DFT results

## rutile GeO2, point defect Ru_Ge, charge 0, spin 1, about D2h symmetry, nucleus: Ru with 6 O at 1.95 Å, part of the defect and with the most spin
hybrid DFT (HSE06) results
remark: transition-metal guests' couplings missed their lab check; the orbital term is left out, and may be large
isotropic ¹⁰¹Ru hyperfine coupling a: 79.1 MHz
axial ¹⁰¹Ru hyperfine coupling b (A∥ = a + 2b): -18.9 MHz